Calculated properties

We ran HSE06 on Na4TeO5 (space group I4) and found that its theoretical E_gap is 3.58 eV.
We ran r2SCAN on CuSn₂As₃ (space group #9) and found that its E_f is -0.11 eV atom⁻¹.
When Hf3Co2Ag3 (space group P-62m) is calculated with PBEsol, the E_f is -0.24 eV atom⁻¹.
When PbZn₅S₄Se₂ (space group #156) is calculated with r2SCAN, the volume per atom is 22.5 Å3/atom.
We ran r2SCAN on NiCu₆In (space group #187) and found that its E_f is 0.05 eV atom⁻¹.
We ran r2SCAN+D3(BJ) on 1T-SiTe2 (space group P-3m1) (-1.5% uniaxial strain along [11-20]) and found that its lattice constant a is 3.792 Å, its unit-cell parameter c is 6.745 Å, its crystal density is 5.671 g/cm^3, its nearest-neighbor distance averaged over all atoms is 2.700 Å, its min. Si–1NN distance is 2.700 Å and its longest Si–X distance (X = first-shell neighbor) is 2.718 Å. Measurements on unstrained SiTe2 (CdI2 type, P-3m1) find a density of 4.39 g/cm³ (pycnometry).
We ran r2SCAN on Ti₃Ga (space group #139) (biaxial ε∥ = +3%, (001) plane) and found that its lattice constant a is 4.016 Å, its unit-cell parameter c is 8.317 Å, its crystal density is 5.281 g/cm^3, its nearest-neighbor distance averaged over all atoms is 2.840 Å, its min. Ti–1NN distance is 2.840 Å and its longest Ti–X distance (X = first-shell neighbor) is 2.891 Å.
When Zr₆MnSn₂ (space group #189) is calculated with SOGGA11, the E_f is -0.47 eV atom⁻¹.
We ran PBEsol on YAuOS (space group #67) (biaxial ε∥ = +1%, (001) plane) (remark: doubtful) and found that its average electron effective mass is 0.90 m0.
When Nb7W6O30 (space group P3) is calculated with r2SCAN+rVV10, the volume per atom is 12.9 Å3/atom.
We ran r2SCAN+D3(BJ) on Zr₃Pt₂S₇Se₃ (space group #156) (remark: doubtful: the gap is so narrow that the bands may be inverted) and found that its average electron effective mass is 0.69 m0.
When W₂Te (space group #12) is calculated with r2SCAN, the average DOS within approximately ±0.4 eV of the Fermi level is 0.512 states/eV per atom.
When BiVH6 (space group R-3) is calculated with LAK, the theoretical E_gap is 0.00 eV.
When C4H8N10O8 (space group P-1) (at 3 GPa) is calculated with rVV10, the theoretical E_gap is 2.38 eV.
When Li₂SOH₂ (space group #6) is calculated with RPA@r2SCAN, the E − E(Pmn21 ordering) is 35.30 meV per atom.
We ran PBEsol on rhombohedral Bi (space group R-3m) (+2% biaxial strain in the (10-10) plane) and found that its theoretical E_gap is 0.00 eV. Experimentally, unstrained Bi (R-3m) has a smallest direct gap of 0.01 eV (semimetal, gap at L point, approximate).
We ran MS2 on beta1-Ni₃Si (biaxial ε∥ = -2%, (110) plane) and found that its average DOS within approximately ±0.2 eV of the Fermi level is 0.535 states/eV per atom, its Fermi velocity averaged over the Fermi surface is 1.742 10⁵ m/s, its E_strained − E_unstrained is 12.01 meV per atom and its average in-plane stress (tensile positive) is -9.592 GPa.
We ran PET-OMat-S (machine-learned potential) on BeCaO₂ (space group #122) (biaxial ε∥ = +0.5%, (001) plane) and found that its volume per atom is 10.5 Å3/atom.
When zinc-blende HgSe (space group #216) (+4.5% shear, axes [001] and [110]) is calculated with WC, the E_strained − E_unstrained is 3.724 meV per atom and the shear stress component is 0.912 GPa.
When Pd₂PtC₂ (space group #5) (biaxial ε∥ = -1.5%, (010) plane) is calculated with PBEsol, the theoretical E_gap is 0.00 eV.
When Cs₃AuGe₄ (space group #59) ([010] axis strained by -1.5%, remaining dimensions unchanged) is calculated with r2SCAN, the nearest-neighbor distance averaged over all atoms is 2.958 Å, the min. Ge–1NN distance is 2.543 Å and the longest Ge–X distance (X = first-shell neighbor) is 2.741 Å.
When Mo₂ZrS₄Te₂ (space group #164) is calculated with N12-SX, the theoretical E_gap is 0.00 eV.
When K₂LaNb₅O₁₅ (space group #127) (biaxial ε∥ = -2.4%, (001) plane) is calculated with PBEsol, the theoretical direct band gap is 2.263 eV.
When Y₂CrTeO₈ (space group #65) is calculated with HSE06, the maximum atom-resolved spin moment is 2.174 μ_B.
When NbSn₂S₄Se₂ (space group #156) (lattice parameters set to NbMo₂S₄Se₂ values) is calculated with r2SCAN+D3(BJ), the average DOS within approximately ±0.2 eV of the Fermi level is 0.355 states/eV per atom.
When CrAlF₆ (space group #123) (FM configuration) is calculated with PBEsol, the magnetic moment is 0.38 Bohr magnetons per atom.
We ran LDA on Zr₄SnC₂Se (space group #187) and found that its average DOS within approximately ±0.2 eV of the Fermi level is 0.360 states/eV per atom.
When ordered In₀.₇₅Ga₀.₂₅Te₀.₂₅Se₀.₇₅ (space group #160) is calculated with PET-OMat-S+D3(BJ) (machine-learned potential), the elastic constant C44 is 10.11 GPa and the polycrystalline Poisson's ratio ν (Hill average) is 0.267.
We ran PBEsol on ScAsSb (space group #129) (remark: without LO-TO splitting) and found that its ω_max(Γ) is 214 cm^-1.
We ran r2SCAN on CoNi4Ag3 (space group P4mm) (+3% biaxial strain in the (100) plane) and found that its average DOS within approximately ±0.2 eV of the Fermi level is 0.833 states/eV per atom, its spin polarization P close to the Fermi level is -63.93 % and its maximum atom-resolved spin moment is 2.045 μ_B.
When Sn₃Cd₂SeTe₄ (space group #160) is calculated with HSE06, the theoretical E_gap is 0.00 eV.
We ran MACE-MPA-0 (machine-learned potential) on K2O (space group Pnma) and found that its G_VRH is 11.12 GPa, its Hill Young's modulus EH is 29.07 GPa, its polycrystalline Poisson's ratio ν (Hill average) is 0.307, its longitudinal sound velocity vl (polycrystalline) is 4.083 km/s, its polycrystalline shear wave velocity is 2.155 km/s and its Debye temperature derived from elastic moduli is 256.9 K.